First-principles data

Calculations on a Se_O center in monoclinic indium gallium zinc oxide (P2/m, monoclinic) (ordered cations, at the O site with nearest neighbours 2 Ga + 2 Zn (d_avg = 2.03 Å), spin moment 0 μB in the +2 charge state and 1 μB in the +1 charge state) with hybrid DFT (HSE06) (remark: one charge is never the lowest (negative U); one vibration describes it poorly; from an extrapolated curve; such barriers missed their lab check, and real ones can be far lower) yield a classical barrier to electron trapping by the defect in charge state +2, from configuration-coordinate curves of 0.20 eV, a Marcus barrier for conduction-band electron capture by the +2 charge state of 0.03 eV and a Marcus barrier height for hole trapping at the defect with charge +1 of 0.07 eV.
With r2SCAN+rVV10, we obtain for the etch step (*N)2(*NH)SiF + HF(g) → (*N)2SiF2···*NH2 (HF adding across the Si-N back bond (to *NH); biaxially strained by +2%) on NH2/NH-terminated β-Si3N4(0001) (6.0 NH2/nm², 6.0 NH/nm²) (simulation cell of 1.56 nm²) a computed electronic band gap of the thin slab prior to the step, with surface states included of 3.93 eV, a computed electronic band gap of the thin slab in the transition structure, with surface states included of 4.16 eV and a computed E_gap (thin slab, incl. surface states, products adsorbed) of 3.99 eV.
With r2SCAN-D4//ωB97X-D3(BJ), we obtain for dissociative electron capture by gaseous NHF2 to give NF2 + H⁻ (remark: not checked against measurements) an E_th (thermochemical, 0 K) of 2.17 eV.
Calculations on O-vacancy defect in a-In-Ga-Zn-O of metal composition In:Ga:Zn = 1:3:6 (atomic) with hybrid DFT (HSE06) (remark: a learned potential made the glass; probably too shallow; leaves out levels buried in the valence band; some of its traps are shallow in r2SCAN, and may ionise in a larger cell) yield a standard deviation over sites of the occupied Kohn-Sham defect level, charge 0 of 0.43 eV.